interstitial O near the interface of amorphous Al2O3 on amorphous SiO2, 0.7 Å into the amorphous SiO2 from interface 2, bonded to 1 Al + 1 Si at charge +1, bonded to 1 Al + 1 Si at charge -2 | DFT (r2SCAN) (remark: one site in one model; the defect moves or rebonds away from this site; its depth differs with its charge; the same calculation in HSE06 missed its lab check) | transition level above valence band of amorphous Al2O3 (0/-1): 0.78 eV | transition level above valence band of amorphous Al2O3 (-1/-2): 1.42 eV